DFT results

Bi4 Sb3 Te1 in Pm, 121Sb Mössbauer resonance
functional: r2SCAN+rVV10
mean isomer shift against InSb: -1.81 mm/s

La2PdPt3Al2 in P3m1
functional: DFT-r2SCAN
states at the Fermi level: 0.46 per eV per atom

CaAg2PuCl8 in P2/m
functional: r2SCAN+U
energy above hull: 25 meV/atom
density: 3.97 g/cm³

Sr3Lu2O6 in I4/mmm
functional: DFT-r2SCAN
electron mass (in the ab plane): 0.42 m_e
electron mass (along c): 0.45 m_e